DFT results

We ran HSE06 on aluminum-site molybdenum in α-alumina [R-3c] (charge -1, spin 1, about C3 symmetry, nucleus: Mo with 6 O at 2.10 to 2.12 Å, part of the defect and with the most spin) (remark: not checked against measurements) and found that its ⁹⁵Mo nuclear quadrupole coupling constant is 6.57 MHz and its quadrupole asymmetry parameter is 0.00.

We ran HSE06 on fluorine in an interstitial position next to indium-site molybdenum in bixbyite indium oxide (charge 0, spin 1, on the In site with 6 O at a mean 2.19 Å, about C1 symmetry, nucleus: Mo with 6 O at 1.96 to 2.17 Å and 1 F at 2.07 Å, part of the defect and with the most spin) (remark: not checked against measurements) and found that its ⁹⁵Mo nuclear quadrupole coupling constant is -5.80 MHz and its quadrupole asymmetry parameter is 0.76.

When tin-site molybdenum in tetragonal rutile tin dioxide (charge +1, spin 1/2, about D2h symmetry, nucleus: Mo with 6 O at 1.94 to 1.99 Å, part of the defect and with the most spin) is calculated with DD-PBE0 on HSE06 geometries (remark: not checked against measurements; the sign means little, as η is near 1), the ⁹⁵Mo nuclear quadrupole coupling constant is -5.14 MHz.

We ran HSE06 on zinc-site molybdenum in B4 zinc oxide (charge +2, spin 1, about C3v symmetry, nucleus: Mo with 5 O at 1.91 to 2.19 Å, part of the defect and with the most spin) (remark: not checked against measurements) and found that its ⁹⁵Mo nuclear quadrupole coupling constant is 6.69 MHz and its quadrupole asymmetry parameter is 0.00.